| crystal | case | theory | remark | thermodynamically stable charge state at E_F = E_VBM of monoclinic HfO2 [e] | stable charge with the Fermi level at the CBM of monoclinic HfO2 [e] |
|---|---|---|---|---|---|
| an O vacancy with added F near the interface of monoclinic HfO2(001) on amorphous SiO2 | 0.8 Å into the monoclinic HfO2 from interface 2 | HISS | one site in one model; shallow levels aren't counted; includes a wider rearrangement of the stack | 1 | -1 |